Crystal & Symmetry & Functional & Result \\
\hline
CoRu$_{5}$V$_{6}$ & Immm & r²SCAN & site moments (Co) 1.58 μB \\
CoRhSiTi & F$\bar{4}$3m & r²SCAN & site moments (Ti) 0.09 μB; site moments (Co) 1.59 μB; site moments (Rh) 0.33 μB; site moments (Si) 0.04 μB \\
AlLa$_{5}$Sn$_{2}$ & I4/mcm & r²SCAN & site moments (Al) -0.03 μB; site moments (Sn) -0.03 μB \\
RbTl2VI6 & R3 & r2SCAN+U+rVV10 & site moments (V) 2.02 μB \\